- Pb4MgSe5 [I4/m, tetragonal]: r2SCAN+rVV10 ΔH_f -0.8 eV/atom